Computed values

Q: What does RPBE ΔSCF on r2SCAN+rVV10 geometries give for a surface Ti atom (bonded to H and 7 Si, and to C and Al of the adsorbate; 0.1 Å above the adsorbate-free surface's top heavy atom) beside reacted AlMeCl2 (inserted into a surface bond) on bare C54-TiSi2(001) (coverage 0.64 per nm²) (remark: its lab check passed, but had no case like this; the thin slab distorts; the surface is metastable, as it has a lower form; its calibration, in a metal, may not carry over; other products may be lower)?
A: The Ti 2p3/2 core-level binding energy (CLBE, Fermi-level reference, aligned to one measured peak) is 453.90 eV.

Q: What does PBEsol ΔSCF on r2SCAN+rVV10 geometries give for a surface Ti atom (bonded to 6 O; 1.5 Å below the adsorbate-free surface's top heavy atom) beside reacted NF3 (split into NO (with O from the slab, with no bond to the surface) and 3 × F (on Ti)) on (001)-oriented anatase TiO2 after surface hydroxylation (4.7 × 10¹⁴ terminal OH groups/cm²) (coverage 0.78 per nm²) (remark: its lab check passed, but had no case like this; the real surface's full reconstruction is left out; its calibration, in a metal, may not carry over; other products may be lower; less sure for a transition metal in a compound)?
A: The BE(Ti 2p3/2) relative to E_vac of the surface prior to adsorption (single-line experimental calibration) is 463.00 eV.

Q: What does r2SCAN ΔSCF on r2SCAN+rVV10 geometries give for a surface Ti atom (bonded to 3 N, and to O of the adsorbate; 0.7 Å above the adsorbate-free surface's top heavy atom) beside intact adsorbed OH on TiN(111), with a full layer of NH in the places of the next N (coverage 1.08 per nm²) (remark: its lab check passed, but had no case like this; an idealized termination; its calibration, in a metal, may not carry over; a bond of the surface opens)?
A: The Ti 2p3/2 core-level binding energy (CLBE, Fermi-level reference, aligned to one measured peak) is 455.80 eV.